DFT results

Task: estimate the harmonic transition-state theory on optB88-vdW//rev-vdW-DF2 result for the reaction AlH3(N(CH3)3)* → AlH3* + N(CH3)3* on Al-terminated RuAl(100) precovered with 1.9 dmbd per nm² (1.61 nm² cell, dmbd: 2,3-dimethylbutadiene) (remark: the same calculation in rev-vdW-DF2 missed its lab check on clean surfaces' barriers; only an estimate, as no saddle converged; may be too fast, as any rise to the separated fragments isn't counted).
Answer: decadic logarithm of the forward rate coefficient in s⁻¹ at 200 °C 3.7, decadic logarithm of the forward rate coefficient in s⁻¹ at 300 °C 5.5, decadic logarithm of the forward rate coefficient in s⁻¹ at 400 °C 6.8 and log10 of the probability of reaction per impinging gas molecule at 300 °C, provided the layer does not block it 0.0

Q: What does harmonic transition-state theory on RPBE//rev-vdW-DF2 give for the surface reaction SiF3_ads → SiF2_ads + F_ads on single-crystal Rh(100)?
A: The decadic logarithm of the forward rate coefficient in s⁻¹ at 200 °C is -1.1, the decadic logarithm of the forward rate coefficient in s⁻¹ at 300 °C is 1.3, the decadic logarithm of the forward rate coefficient in s⁻¹ at 400 °C is 3.0 and the log10 of the reverse rate coefficient in s⁻¹ per surface site at 300 °C, for unit coverages of the reacting species is 8.3.

Q: What does harmonic transition-state theory on optB88-vdW//rev-vdW-DF2 give for H elimination from adsorbed Si3H8 to adsorbed SiH3SiH2SiH2 on Si-terminated IrSi(011) (lattice axes b < a < c) carrying 5.1 F/nm² (1.57 nm² surface supercell) (remark: the same calculation in rev-vdW-DF2 missed its lab check on clean surfaces' barriers; an adsorbed state may be short-lived; it may split as it lands)?
A: The decadic logarithm of the forward rate coefficient in s⁻¹ at 200 °C is 10.1, the decadic logarithm of the forward rate coefficient in s⁻¹ at 300 °C is 10.5 and the decadic logarithm of the forward rate coefficient in s⁻¹ at 400 °C is 10.8.

Task: estimate the harmonic transition-state theory on optB88-vdW//rev-vdW-DF2 result for the reaction Hf(NH2)Cp2Cl* + H* → Hf(NH2)Cp2* + HCl* on Hf/N-terminated HfN(100) (remark: the same calculation in rev-vdW-DF2 missed its lab check on barriers; the path may rise further; the barrier may be far too high, as the path may not begin at the reactant's lowest pose; only an estimate, as no saddle converged; a reactant or product has no intact minimum).
Answer: log10 of the forward reaction rate per site in s⁻¹ at unit coverages and 200 °C -30.0, log10 of the forward reaction rate per site in s⁻¹ at unit coverages and 300 °C -22.4 and log10 of the forward reaction rate per site in s⁻¹ at unit coverages and 400 °C -17.0

Task: estimate the harmonic transition-state theory on optB88-vdW//rev-vdW-DF2 result for the reaction AlCl2I* → AlCl2* + I* on Al-terminated D023-ZrAl3(110) (remark: the same calculation in rev-vdW-DF2 missed its lab check on barriers; the saddle is mainly another motion than the bond's breaking).
Answer: decadic logarithm of the forward rate coefficient in s⁻¹ at 200 °C 12.2, decadic logarithm of the forward rate coefficient in s⁻¹ at 300 °C 12.2, decadic logarithm of the forward rate coefficient in s⁻¹ at 400 °C 12.2, log10 of the reverse rate coefficient in s⁻¹ per surface site at 300 °C, for unit coverages of the reacting species 10.6 and log10 of the reaction probability per gas-surface collision at 300 °C 0.0

Task: estimate the harmonic transition-state theory on optB88-vdW//rev-vdW-DF2 result for the reaction Cu(hfac)(cod)* → Cu(cyclo[CH2CH2CHCHCH2CHCHCH])(hfac)* + H* on Al-terminated θ-CuAl2(001) precovered with 3.8 C2H5 per nm² (1.83 nm² cell, cod: 1,5-cyclooctadiene, hfac: hexafluoroacetylacetonate) (remark: the same calculation in rev-vdW-DF2 missed its lab check on clean surfaces' barriers; the layer rearranges into a higher form than its reference, and a lower one may exist; an adsorbed state may be short-lived; it may split as it lands; the surface itself rearranges; may be too fast, as any rise to the separated fragments isn't counted).
Answer: decadic logarithm of the forward rate coefficient in s⁻¹ at 200 °C 1.2, decadic logarithm of the forward rate coefficient in s⁻¹ at 300 °C 3.3 and decadic logarithm of the forward rate coefficient in s⁻¹ at 400 °C 4.8

Q: What does harmonic transition-state theory on rev-vdW-DF2 give for the reaction Al(CH3)I* → Al(CH3)* + I* on Al/Cu-terminated η2-CuAl(001) (axes b < c < a) (remark: this method missed its lab check on barriers; the saddle has no imaginary mode on a rigid slab)?
A: The decadic logarithm of the forward rate coefficient in s⁻¹ at 200 °C is 10.2, the decadic logarithm of the forward rate coefficient in s⁻¹ at 300 °C is 10.6, the decadic logarithm of the forward rate coefficient in s⁻¹ at 400 °C is 10.9 and the log10 of the reverse rate coefficient in s⁻¹ per surface site at 300 °C, for unit coverages of the reacting species is 9.7.

Task: estimate the harmonic transition-state theory on optB88-vdW//rev-vdW-DF2 result for the reaction Ir(cod)(Cp)* → Ir(cyclo[CCH2CH2CHCHCH2CH2CH])(Cp)* + H* on Ir(111) precovered with 5.6 NH per nm² (1.61 nm² cell, cod: 1,5-cyclooctadiene) (remark: the same calculation in rev-vdW-DF2 missed its lab check on clean surfaces' barriers; the layer has a lower arrangement that the search missed; the layer rearranges into a higher form than its reference, and a lower one may exist; the search may have missed a lower arrangement of the layer; may be too fast, as any rise to the separated fragments isn't counted).
Answer: decadic logarithm of the forward rate coefficient in s⁻¹ at 200 °C -0.6, decadic logarithm of the forward rate coefficient in s⁻¹ at 300 °C 1.8, decadic logarithm of the forward rate coefficient in s⁻¹ at 400 °C 3.5 and log10 of the probability of reaction per impinging gas molecule at 300 °C, provided the layer does not block it -5.8

Task: estimate the harmonic transition-state theory on optB88-vdW//rev-vdW-DF2 result for MoO2I2* → MoO2I* + I* on Mo(321) precovered with 7.2 CO/nm² (1.11 nm² surface supercell) (remark: the same calculation in rev-vdW-DF2 missed its lab check on clean surfaces' barriers; the layer rearranges into a higher form than its reference, and a lower one may exist; it may split as it lands; the saddle has no imaginary mode on a rigid slab; the surface itself rearranges; may be too fast, as any rise to the separated fragments isn't counted).
Answer: decadic logarithm of the forward rate coefficient in s⁻¹ at 200 °C 11.8, decadic logarithm of the forward rate coefficient in s⁻¹ at 300 °C 11.9 and decadic logarithm of the forward rate coefficient in s⁻¹ at 400 °C 12.0

Task: estimate the harmonic transition-state theory on optB88-vdW//rev-vdW-DF2 result for Ta(CH3O)4(NH3)(ads) → Ta(CH3O)3(NH3)(ads) + CH3O(ads) on ε-TaN(10-11) (N termination) (remark: the same calculation in rev-vdW-DF2 missed its lab check on barriers; the barrier may be too low, as DFT didn't follow the whole path).
Answer: decadic logarithm of the forward rate coefficient in s⁻¹ at 200 °C 9.7, decadic logarithm of the forward rate coefficient in s⁻¹ at 300 °C 10.4, decadic logarithm of the forward rate coefficient in s⁻¹ at 400 °C 10.8 and log10 of the reverse rate coefficient in s⁻¹ per surface site at 300 °C, for unit coverages of the reacting species 5.1

Q: What does harmonic transition-state theory on RPBE//rev-vdW-DF2 give for the reaction Co(cyclo[C(CHCH3)CHCHCHCH])(EtCp)* → Co(EtCp)* + cyclo[C(CHCH3)CHCHCHCH]* on Si-terminated CoSi2(111) precovered with 16.1 Si per nm² (1.49 nm² surface supercell) (remark: DFT didn't follow the whole path)?
A: The decadic logarithm of the forward rate coefficient in s⁻¹ at 200 °C is -4.1, the decadic logarithm of the forward rate coefficient in s⁻¹ at 300 °C is -0.9, the decadic logarithm of the forward rate coefficient in s⁻¹ at 400 °C is 1.3 and the log10 of the reverse rate coefficient in s⁻¹ per surface site at 300 °C, for unit coverages of the reacting species is -9.8.

Q: What does harmonic transition-state theory on RPBE//rev-vdW-DF2 give for the surface step Zn(C2H5)(dmap)* → Zn(C2H5)* + dmap* on the Ni(111) surface (dmap: 1-dimethylamino-2-propoxide)?
A: The decadic logarithm of the forward rate coefficient in s⁻¹ at 200 °C is 12.3, the decadic logarithm of the forward rate coefficient in s⁻¹ at 300 °C is 12.4, the decadic logarithm of the forward rate coefficient in s⁻¹ at 400 °C is 12.5, the log10 of the reverse rate coefficient in s⁻¹ per surface site at 300 °C, for unit coverages of the reacting species is 8.7 and the log10 of the reaction probability per gas-surface collision at 300 °C is -4.3.

Task: estimate the harmonic transition-state theory on RPBE//rev-vdW-DF2 result for the reaction N2O* → N2* + O* on Ru(0001) precovered with 1.3 PhEt per nm² (1.59 nm² cell, PhEt: ethylbenzene).
Answer: decadic logarithm of the forward rate coefficient in s⁻¹ at 200 °C 9.8, decadic logarithm of the forward rate coefficient in s⁻¹ at 300 °C 10.4, decadic logarithm of the forward rate coefficient in s⁻¹ at 400 °C 10.8, log10 of the reverse rate coefficient in s⁻¹ per surface site at 300 °C, for unit coverages of the reacting species -15.4 and log10 of the probability of reaction per impinging gas molecule at 300 °C, provided the layer does not block it -3.2

Q: What does harmonic transition-state theory on rev-vdW-DF2 give for the dissociation of SiBr3CH3* into SiBr2CH3* and Br* on Si-terminated hexagonal MoSi2(10-11) (remark: this method missed its lab check on barriers; the surface itself rearranges)?
A: The decadic logarithm of the forward rate coefficient in s⁻¹ at 200 °C is 4.8, the decadic logarithm of the forward rate coefficient in s⁻¹ at 300 °C is 6.1, the decadic logarithm of the forward rate coefficient in s⁻¹ at 400 °C is 7.1, the log10 of the reverse rate coefficient in s⁻¹ per surface site at 300 °C, for unit coverages of the reacting species is -1.3 and the log10 of the reaction probability per gas-surface collision at 300 °C is -6.3.

Q: What does harmonic transition-state theory on RPBE//rev-vdW-DF2 give for the formation of SiHBr2* and an adsorbed hydrogen atom from SiH2Br2* on silicon-terminated C49-type TiSi2(021) (Miller indices for a < c < b) (remark: the path may rise further; only an estimate, as no saddle converged; the reactant is unbound in this method, so this means little)?
A: The decadic logarithm of the forward rate coefficient in s⁻¹ at 200 °C is 4.7, the decadic logarithm of the forward rate coefficient in s⁻¹ at 300 °C is 5.9 and the decadic logarithm of the forward rate coefficient in s⁻¹ at 400 °C is 6.8.

Task: estimate the harmonic transition-state theory on rev-vdW-DF2 result for the fragmentation of surface-bound Mo(NH2)(PF3)4 into surface-bound Mo(PF3)4 and NH2 on the (001) face of beta-Mo2N terminated by molybdenum and nitrogen (remark: this method missed its lab check on barriers; only an estimate, as no saddle converged).
Answer: decadic logarithm of the forward rate coefficient in s⁻¹ at 200 °C 3.4, decadic logarithm of the forward rate coefficient in s⁻¹ at 300 °C 5.2, decadic logarithm of the forward rate coefficient in s⁻¹ at 400 °C 6.5 and log10 of the reverse rate coefficient in s⁻¹ per surface site at 300 °C, for unit coverages of the reacting species 3.1

Q: What does harmonic transition-state theory on rev-vdW-DF2 give for the reaction H2* → 2 H* on Al-terminated Al3Ti(110) precovered with 11.4 Cl per nm² (1.4 nm² cell) (remark: this method missed its lab check on clean surfaces' barriers; the surface itself rearranges; an adsorbed state may be short-lived; the layer has a lower arrangement that the search missed; the barrier may be far too high, as the path may not begin at the reactant's lowest pose; may include a further rebuilding of the surface; a lower path may have been missed; DFT didn't follow the whole path)?
A: The decadic logarithm of the forward rate coefficient in s⁻¹ at 200 °C is 3.0, the decadic logarithm of the forward rate coefficient in s⁻¹ at 300 °C is 4.1 and the decadic logarithm of the forward rate coefficient in s⁻¹ at 400 °C is 4.9.

Task: estimate the harmonic transition-state theory on RPBE//rev-vdW-DF2 result for the reaction Ni(dmap)2* → Ni(CH3N(CH3)CH2C(CH3)O)(dmap)* + H* on Al/Ni-terminated NiAl(110) precovered with 21.9 Ni per nm² (1.64 nm² cell, dmap: 1-dimethylamino-2-propoxide) (remark: may include the slab's own magnetism; may be too fast, as any rise to the separated fragments isn't counted).
Answer: decadic logarithm of the forward rate coefficient in s⁻¹ at 200 °C 5.5, decadic logarithm of the forward rate coefficient in s⁻¹ at 300 °C 6.9, decadic logarithm of the forward rate coefficient in s⁻¹ at 400 °C 7.9 and log10 of the reaction probability per gas-surface collision at 300 °C -6.7

Q: What does harmonic transition-state theory on r2SCAN+rVV10//rev-vdW-DF2 give for the reaction SiH4* → SiH3* + H* on Si-terminated PtSi(011) (axes b < a < c) precovered with 15.8 Si per nm² (1.58 nm² surface supercell) (remark: the same calculation in rev-vdW-DF2 missed its lab check on clean surfaces' barriers; the search may have missed a lower arrangement of the layer)?
A: The decadic logarithm of the forward rate coefficient in s⁻¹ at 200 °C is 6.3, the decadic logarithm of the forward rate coefficient in s⁻¹ at 300 °C is 7.1, the decadic logarithm of the forward rate coefficient in s⁻¹ at 400 °C is 7.7 and the log10 of the reaction probability per gas-surface collision at 300 °C is -4.6.

Q: What does harmonic transition-state theory on r2SCAN+rVV10//rev-vdW-DF2 give for the reaction Ti(N(CH3)2)2* → Ti(CH3NCH2)(N(CH3)2)* + H* on Si/Ti-terminated Ti5Si3(0001) (remark: the same calculation in rev-vdW-DF2 missed its lab check on barriers; run without spin, with rev-vdW-DF2's change with spin added; the program warned about an electronic state)?
A: The decadic logarithm of the forward rate coefficient in s⁻¹ at 200 °C is 13.0, the decadic logarithm of the forward rate coefficient in s⁻¹ at 300 °C is 13.1, the decadic logarithm of the forward rate coefficient in s⁻¹ at 400 °C is 13.1 and the log10 of the reverse rate coefficient in s⁻¹ per surface site at 300 °C, for unit coverages of the reacting species is -3.1.

Q: What does harmonic transition-state theory on rev-vdW-DF2 give for the reaction Co(CO)4* → Co(CO)3* + CO* on the Co/Si termination of CoSi(100) precovered by N(CH3)2 at 2.6 per nm² (1.17 nm² surface supercell) (remark: this method missed its lab check on clean surfaces' barriers; an adsorbed state may be short-lived; it may split as it lands; the barrier may be too high, as the path starts above the reactants' lowest state; the saddle is mainly another motion than the bond's breaking; may be too fast, as any rise to the separated fragments isn't counted)?
A: The decadic logarithm of the forward rate coefficient in s⁻¹ at 200 °C is 7.6, the decadic logarithm of the forward rate coefficient in s⁻¹ at 300 °C is 8.5 and the decadic logarithm of the forward rate coefficient in s⁻¹ at 400 °C is 9.0.

Q: What does harmonic transition-state theory on r2SCAN+rVV10//rev-vdW-DF2 give for the reaction Al(C2H5)3* → Al(C2H5)2* + C2H5* on Al-terminated γ-TiAl(110) precovered with 8.8 Cl per nm² (1.37 nm² surface supercell) (remark: the same calculation in rev-vdW-DF2 missed its lab check on clean surfaces' barriers; the surface itself rearranges; the layer rearranges into a lower form than its reference; an adsorbed state may be short-lived; counts from the reactant's rearranged layer; the top may be too high, as its layer is in a higher form than the reactant's; the search may have missed a lower arrangement of the layer; may include a further rebuilding of the surface; the layer is metastable; the slab's lower magnetic state isn't used; may be too fast, as any rise to the separated fragments isn't counted)?
A: The decadic logarithm of the forward rate coefficient in s⁻¹ at 200 °C is 6.6, the decadic logarithm of the forward rate coefficient in s⁻¹ at 300 °C is 7.4 and the decadic logarithm of the forward rate coefficient in s⁻¹ at 400 °C is 8.0.

Q: What does harmonic transition-state theory on rev-vdW-DF2 give for dissociation of adsorbed cyclo[CH2CH2CH2CH2CH2] into cyclo[CH2CH2CH2CH2CH]* and H* on Pt(111) (remark: this method missed its lab check on barriers)?
A: The decadic logarithm of the forward rate coefficient in s⁻¹ at 200 °C is 6.7, the decadic logarithm of the forward rate coefficient in s⁻¹ at 300 °C is 7.8, the decadic logarithm of the forward rate coefficient in s⁻¹ at 400 °C is 8.6, the log10 of the reverse rate coefficient in s⁻¹ per surface site at 300 °C, for unit coverages of the reacting species is 6.1 and the log10 of the reaction probability per gas-surface collision at 300 °C is -2.6.